Computed values

Formula; Symmetry; System; Theory; Formation enthalpy [eV/atom]; measured
LiBiO2(OH)2; P2_1/c; -; r2SCAN+rVV10; -1.29; -
Zn4TiO5; P-1; -; r2SCAN+U; -1.94; -
La3RuPb; Cmcm; -; r²SCAN; -0.51; -
SnC (tin carbide); P-3m1; -; r2SCAN+rVV10; 0.06; -
Sr5Sn2Ge; I4/mmm; -; r²SCAN; -0.45; -
CuFe2O2F4; P4_2/mnm; -; r2SCAN+rVV10; -2.02; -
Li3In2Se4F; Cmc21; -; r²SCAN; -1.45; -
In3O4; P-1; -; r²SCAN; -1.69; -
TiSn3O5; C2/c; -; r2SCAN+rVV10; -2.05; -
BaNiN; P4_2/mmc; -; r²SCAN; -0.52; -
Mn3Co6Ge2P; P-3m1; -; r²SCAN; -0.30; -
Sr5Mn2O9; C2/m; -; r2SCAN+U; -2.76; -
CuAu2GeP2; Pc; -; r2SCAN+rVV10; -0.06; -
Ba2Sm2ZnNiMnFeO10; P-4m2; -; r2SCANh; -2.65; -
Hf3P4; I-43d; -; r²SCAN; -1.10; -
ZnSiO3; R3c; -; r²SCAN; -2.27; ZnSiO3 (phase not stated): formation enthalpy -294.6 kcal/mol (298 K)
AgFeO(SeO3); P-1; -; r2SCAN+U+rVV10; -0.98; -
V4Si4O13; P-1; -; r2SCAN+U; -2.73; -
VMoO3; R3c; -; r2SCAN+U; -2.20; -
V2Cr2GaAl; P3m1; -; r²SCAN; -0.19; -
Ru2Cu4Si; I4/mmm; -; r²SCAN; -0.12; -
Y2ZnNiSe5; Pm; -; r2SCAN+rVV10; -1.38; -
NbNi3Se5; P-3; -; r2SCAN+rVV10; -0.55; -
MgMn2MoO6; Ibca; -; r2SCAN+U; -2.22; -
ZrNiAs2; I-42d; -; r²SCAN; -0.53; -
MgMnScO4; P4122; -; r2SCAN+U; -2.96; -
ZrSi2S6; C2/c; -; r2SCAN+rVV10; -1.09; -
MgScSbO5; P2/c; without spin polarization; r2SCAN+rVV10; -2.70; -
Li4SnTeSe3; Aea2; -; HSEsol; -1.01; -
Ti3MoN5; Cmc2_1; -; r²SCAN; -1.47; -
YbYI5; P-3; -; r2SCAN+rVV10; -1.67; -
ZnHfWO6; Pbcn; -; r2SCANh; -2.67; -